crystal & symmetry & theory & result \\
\hline
C$_{16}$H$_{20}$CaO$_{12}$P$_2$ & No. 2 & r2SCAN+rVV10 & electric field gradient V$_{zz}$ at Ca -1.07 ×10²¹ V/m²; asymmetry parameter η of the Ca EFG tensor 0.83; Ca quadrupolar coupling constant C$_Q$ (absolute value) 1.06 MHz; highest Ca NQR frequency 0.210 MHz; electric field gradient V$_{zz}$ at P 5.06 ×10²¹ V/m²; asymmetry parameter η of the P EFG tensor 0.39 \\
Ba3Sb2(PO4)4 & C2/c & r2SCAN meta-GGA & electric field gradient V$_{zz}$ at Sb -34.3 ×10²¹ V/m²; asymmetry parameter η of the Sb EFG tensor 0.20; Sb quadrupolar coupling constant C$_Q$ (absolute value) 450 MHz; highest Sb NQR frequency 134 MHz \\
GaZn$_6$NiSr$_2$ & No. 166 & r2SCAN meta-GGA & electric field gradient V$_{zz}$ at Sr -5.19 ×10²¹ V/m²; asymmetry parameter η of the Sr EFG tensor 0.00; Sr quadrupolar coupling constant C$_Q$ (absolute value) 38.2 MHz; highest Sr NQR frequency 6.37 MHz; electric field gradient V$_{zz}$ at Ni 0.23 ×10²¹ V/m²; asymmetry parameter η of the Ni EFG tensor 0.00 \\
MgCa$_3$Br$_2$Cl$_6$ & No. 12 & r2SCAN+rVV10 & electric field gradient V$_{zz}$ at Mg -0.69 ×10²¹ V/m²; asymmetry parameter η of the Mg EFG tensor 0.50; Mg quadrupolar coupling constant C$_Q$ (absolute value) 3.34 MHz; highest Mg NQR frequency 0.959 MHz; electric field gradient V$_{zz}$ at Br 9.14 ×10²¹ V/m²; asymmetry parameter η of the Br EFG tensor 0.92 \\
Gd$_4$Sb$_3$ & No. 220 & r2SCAN+rVV10 & electric field gradient V$_{zz}$ at Gd -0.17 ×10²¹ V/m²; asymmetry parameter η of the Gd EFG tensor 0.00; Gd quadrupolar coupling constant C$_Q$ (absolute value) 5.10 MHz; highest Gd NQR frequency 2.55 MHz; electric field gradient V$_{zz}$ at Sb 6.72 ×10²¹ V/m²; asymmetry parameter η of the Sb EFG tensor 0.00 \\
GaAu$_2$Pd$_5$ & No. 139 & r2SCAN meta-GGA & electric field gradient V$_{zz}$ at Ga -1.37 ×10²¹ V/m²; asymmetry parameter η of the Ga EFG tensor 0.00; Ga quadrupolar coupling constant C$_Q$ (absolute value) 5.67 MHz; highest Ga NQR frequency 2.84 MHz \\
Sn$_5$In$_2$Ba$_5$ & No. 12 & r2SCAN meta-GGA & electric field gradient V$_{zz}$ at In -8.31 ×10²¹ V/m²; asymmetry parameter η of the In EFG tensor 0.79; In quadrupolar coupling constant C$_Q$ (absolute value) 155 MHz; highest In NQR frequency 24.5 MHz \\
vacancy-ordered double perovskite cesium tellurium bromide & No. 225 & r2SCAN+rVV10 & electric field gradient V$_{zz}$ at Cs 0.00 ×10²¹ V/m²; electric field gradient V$_{zz}$ at Te 0.00 ×10²¹ V/m²; electric field gradient V$_{zz}$ at Br 36.8 ×10²¹ V/m²; asymmetry parameter η of the Br EFG tensor 0.00; Br quadrupolar coupling constant C$_Q$ (absolute value) 275 MHz; highest Br NQR frequency 137 MHz \\
NiCo$_3$La$_2$Si$_4$ & No. 115 & r2SCAN meta-GGA & electric field gradient V$_{zz}$ at La -4.43 ×10²¹ V/m²; asymmetry parameter η of the La EFG tensor 0.13; La quadrupolar coupling constant C$_Q$ (absolute value) 22.1 MHz; highest La NQR frequency 4.72 MHz; electric field gradient V$_{zz}$ at Ni -1.98 ×10²¹ V/m²; asymmetry parameter η of the Ni EFG tensor 0.21 \\
Pb$_2$YLi & No. 123 & r2SCAN meta-GGA & electric field gradient V$_{zz}$ at Li 0.00 ×10²¹ V/m²; electric field gradient V$_{zz}$ at Y -1.91 ×10²¹ V/m²; asymmetry parameter η of the Y EFG tensor 0.00; electric field gradient V$_{zz}$ at Pb -47.0 ×10²¹ V/m²; asymmetry parameter η of the Pb EFG tensor 0.92 \\
Y8Zn & I4/mmm & r2SCAN meta-GGA & electric field gradient V$_{zz}$ at Zn -0.81 ×10²¹ V/m²; asymmetry parameter η of the Zn EFG tensor 0.24; Zn quadrupolar coupling constant C$_Q$ (absolute value) 2.38 MHz; highest Zn NQR frequency 0.706 MHz \\
Sc2HfSe4 & Cmmm & r2SCAN meta-GGA & electric field gradient V$_{zz}$ at Sc -1.04 ×10²¹ V/m²; asymmetry parameter η of the Sc EFG tensor 0.35; Sc quadrupolar coupling constant C$_Q$ (absolute value) 5.54 MHz; highest Sc NQR frequency 1.17 MHz; electric field gradient V$_{zz}$ at Hf -4.73 ×10²¹ V/m²; asymmetry parameter η of the Hf EFG tensor 0.14 \\
TlRbGeSe$_3$ & No. 12 & r2SCAN+rVV10 & electric field gradient V$_{zz}$ at Rb 3.18 ×10²¹ V/m²; asymmetry parameter η of the Rb EFG tensor 0.24; Rb quadrupolar coupling constant C$_Q$ (absolute value) 10.3 MHz; highest Rb NQR frequency 5.18 MHz; electric field gradient V$_{zz}$ at Tl -11.0 ×10²¹ V/m²; asymmetry parameter η of the Tl EFG tensor 0.57 \\
C$_8$H$_8$EuNO$_9$ & No. 2 & r2SCAN+rVV10 & electric field gradient V$_{zz}$ at N 4.29 ×10²¹ V/m²; asymmetry parameter η of the N EFG tensor 0.20; N quadrupolar coupling constant C$_Q$ (absolute value) 2.12 MHz; highest N NQR frequency 1.70 MHz \\
AlNi$_7$Sb$_2$As$_2$ & No. 139 & r2SCAN meta-GGA & electric field gradient V$_{zz}$ at Al -0.33 ×10²¹ V/m²; asymmetry parameter η of the Al EFG tensor 0.00; Al quadrupolar coupling constant C$_Q$ (absolute value) 1.16 MHz; highest Al NQR frequency 0.348 MHz; electric field gradient V$_{zz}$ at Sb 4.14 ×10²¹ V/m²; asymmetry parameter η of the Sb EFG tensor 0.00 \\
cubic double perovskite WCaSr$_2$O$_6$ & - & r2SCAN meta-GGA & electric field gradient V$_{zz}$ at Sr 0.00 ×10²¹ V/m²; electric field gradient V$_{zz}$ at Ca 0.00 ×10²¹ V/m²; electric field gradient V$_{zz}$ at W 0.00 ×10²¹ V/m²; electric field gradient V$_{zz}$ at O -1.29 ×10²¹ V/m²; asymmetry parameter η of the O EFG tensor 0.00; O quadrupolar coupling constant C$_Q$ (absolute value) 0.798 MHz \\
MoAl$_2$Ac$_3$O$_9$ & No. 164 & r2SCAN+U & electric field gradient V$_{zz}$ at Al 0.093 ×10²¹ V/m²; asymmetry parameter η of the Al EFG tensor 0.02; Al quadrupolar coupling constant C$_Q$ (absolute value) 0.331 MHz; highest Al NQR frequency 0.099 MHz; electric field gradient V$_{zz}$ at Mo -1.28 ×10²¹ V/m²; asymmetry parameter η of the Mo EFG tensor 0.05 \\
Ga$_2$Mg & No. 191 & r2SCAN meta-GGA & electric field gradient V$_{zz}$ at Mg -0.36 ×10²¹ V/m²; asymmetry parameter η of the Mg EFG tensor 0.00; Mg quadrupolar coupling constant C$_Q$ (absolute value) 1.76 MHz; highest Mg NQR frequency 0.527 MHz; electric field gradient V$_{zz}$ at Ga 4.36 ×10²¹ V/m²; asymmetry parameter η of the Ga EFG tensor 0.00 \\
ZnAg$_3$La & No. 107 & r2SCAN meta-GGA & electric field gradient V$_{zz}$ at La 0.86 ×10²¹ V/m²; asymmetry parameter η of the La EFG tensor 0.00; La quadrupolar coupling constant C$_Q$ (absolute value) 4.28 MHz; highest La NQR frequency 0.916 MHz; electric field gradient V$_{zz}$ at Zn -2.17 ×10²¹ V/m²; asymmetry parameter η of the Zn EFG tensor 0.00 \\
C$_9$H$_{24}$CoNP$_2$S & No. 2 & r2SCAN+rVV10 & electric field gradient V$_{zz}$ at N -3.24 ×10²¹ V/m²; asymmetry parameter η of the N EFG tensor 0.55; N quadrupolar coupling constant C$_Q$ (absolute value) 1.60 MHz; highest N NQR frequency 1.42 MHz; electric field gradient V$_{zz}$ at Co 4.74 ×10²¹ V/m²; asymmetry parameter η of the Co EFG tensor 0.58 \\
Ti4Ta2C3As3 & C2/c & r2SCAN meta-GGA & electric field gradient V$_{zz}$ at Ta 3.06 ×10²¹ V/m²; asymmetry parameter η of the Ta EFG tensor 0.20; Ta quadrupolar coupling constant C$_Q$ (absolute value) 234 MHz; highest Ta NQR frequency 50.0 MHz \\
KHSe$_3$ & No. 2 & r2SCAN+rVV10 & electric field gradient V$_{zz}$ at K 1.64 ×10²¹ V/m²; asymmetry parameter η of the K EFG tensor 0.29; K quadrupolar coupling constant C$_Q$ (absolute value) 2.39 MHz; highest K NQR frequency 1.21 MHz; electric field gradient V$_{zz}$ at H 1.60 ×10²¹ V/m²; asymmetry parameter η of the H EFG tensor 0.11 \\
nepheline (Al$_4$Na$_3$KSi$_4$O$_{16}$) & - & r2SCAN meta-GGA & electric field gradient V$_{zz}$ at K 2.10 ×10²¹ V/m²; asymmetry parameter η of the K EFG tensor 0.00; K quadrupolar coupling constant C$_Q$ (absolute value) 3.06 MHz; highest K NQR frequency 1.53 MHz; electric field gradient V$_{zz}$ at Na 0.94 ×10²¹ V/m²; asymmetry parameter η of the Na EFG tensor 0.16 \\
Y2Ru2Sn2C & C2/m & r2SCAN meta-GGA & electric field gradient V$_{zz}$ at Y 4.00 ×10²¹ V/m²; asymmetry parameter η of the Y EFG tensor 0.10; electric field gradient V$_{zz}$ at Ru 3.20 ×10²¹ V/m²; asymmetry parameter η of the Ru EFG tensor 0.56; Ru quadrupolar coupling constant C$_Q$ (absolute value) 35.6 MHz; highest Ru NQR frequency 10.1 MHz \\
Rh$_2$La$_3$Ge$_4$ & No. 12 & r2SCAN meta-GGA & electric field gradient V$_{zz}$ at Rh 5.18 ×10²¹ V/m²; asymmetry parameter η of the Rh EFG tensor 0.67 \\
Ni$_2$Mg$_3$Ca & No. 191 & r2SCAN meta-GGA & electric field gradient V$_{zz}$ at Ni -1.85 ×10²¹ V/m²; asymmetry parameter η of the Ni EFG tensor 0.31; Ni quadrupolar coupling constant C$_Q$ (absolute value) 7.25 MHz; highest Ni NQR frequency 3.68 MHz \\
LiCs$_2$PO$_4$ & No. 36 & r2SCAN meta-GGA & electric field gradient V$_{zz}$ at Li 0.169 ×10²¹ V/m²; asymmetry parameter η of the Li EFG tensor 0.51; Li quadrupolar coupling constant C$_Q$ (absolute value) 0.163 MHz; highest Li NQR frequency 0.085 MHz; electric field gradient V$_{zz}$ at P 0.59 ×10²¹ V/m²; asymmetry parameter η of the P EFG tensor 0.00 \\
GaFe$_4$ & No. 87 & r2SCAN meta-GGA & electric field gradient V$_{zz}$ at Fe -2.21 ×10²¹ V/m²; asymmetry parameter η of the Fe EFG tensor 0.88; electric field gradient V$_{zz}$ at Ga -0.45 ×10²¹ V/m²; asymmetry parameter η of the Ga EFG tensor 0.00; Ga quadrupolar coupling constant C$_Q$ (absolute value) 1.85 MHz; highest Ga NQR frequency 0.923 MHz \\
ZrAsO$_4$F & No. 12 & r2SCAN meta-GGA & electric field gradient V$_{zz}$ at Zr 7.58 ×10²¹ V/m²; asymmetry parameter η of the Zr EFG tensor 0.69; Zr quadrupolar coupling constant C$_Q$ (absolute value) 32.3 MHz; highest Zr NQR frequency 8.98 MHz; electric field gradient V$_{zz}$ at As 6.67 ×10²¹ V/m²; asymmetry parameter η of the As EFG tensor 0.93 \\
Co$_3$FeB$_4$ & No. 6 & r2SCAN meta-GGA & electric field gradient V$_{zz}$ at Fe -4.00 ×10²¹ V/m²; asymmetry parameter η of the Fe EFG tensor 0.31 \\
ZrCu$_2$Sb$_2$O$_4$Se$_2$ & No. 139 & r2SCAN meta-GGA & electric field gradient V$_{zz}$ at O -3.20 ×10²¹ V/m²; asymmetry parameter η of the O EFG tensor 1; O quadrupolar coupling constant C$_Q$ (absolute value) 1.98 MHz; highest O NQR frequency 0.525 MHz; electric field gradient V$_{zz}$ at Se 9.27 ×10²¹ V/m²; asymmetry parameter η of the Se EFG tensor 0.00 \\
LaMnGeO5 & P-1 & r2SCAN+U & electric field gradient V$_{zz}$ at La 14.7 ×10²¹ V/m²; asymmetry parameter η of the La EFG tensor 0.69; La quadrupolar coupling constant C$_Q$ (absolute value) 73.0 MHz; highest La NQR frequency 14.8 MHz; electric field gradient V$_{zz}$ at Ge 3.97 ×10²¹ V/m²; asymmetry parameter η of the Ge EFG tensor 0.92 \\